Simulation summary

* ScPtAuIn (space group F-43m): r²SCAN wavelength of the dip in reflectivity 440 nm, minimum reflectance of the dip 34 %